Simulation summary

When Mg11Zn4TiS16 (P1) is calculated with r2SCAN meta-GGA, the shear modulus is 22 GPa and the E-modulus is 60 GPa.
We ran r2SCAN meta-GGA on NaCaIr2O6 (Pmmn) and found that its shear modulus is 64 GPa and its E-modulus is 165 GPa.
When CoNiNaO4 (C2/m) is calculated with r²SCAN+U+rVV10, the shear modulus is 51 GPa and the E-modulus is 127 GPa.
When V3CaSb4 (Fmmm) is calculated with r2SCAN meta-GGA, the shear modulus is 46 GPa and the E-modulus is 108 GPa.
We ran r²SCAN+rVV10 on Zr4RbN5 (R-3m) and found that its shear modulus is 100 GPa and its E-modulus is 252 GPa.
When HfSc2ZnSr2Ba2O8Te2 (I-4m2) is calculated with r2SCAN meta-GGA, the shear modulus is 58 GPa and the E-modulus is 144 GPa.
We ran r2SCAN meta-GGA on hafnium carbodiimide (Pbcn) and found that its shear modulus is 20 GPa and its E-modulus is 54 GPa.
When LiReO3 (Pccn) is calculated with r2SCAN meta-GGA, the shear modulus is 135 GPa and the E-modulus is 330 GPa.
When Cs2Ag2TiTe4 (P42/mcm) is calculated with r²SCAN+rVV10, the shear modulus is 12 GPa and the E-modulus is 31 GPa.
We ran r²SCAN+rVV10 on NbPt7B (P4/mcc) and found that its shear modulus is 37 GPa and its E-modulus is 107 GPa.
When ordered Zr0.5Ti0.5Ni (Amm2) is calculated with r2SCAN meta-GGA, the shear modulus is 31 GPa and the E-modulus is 86 GPa.
When Ta4Cu2O11 (P2_1/c) is calculated with r2SCAN meta-GGA, the shear modulus is 49 GPa and the E-modulus is 136 GPa.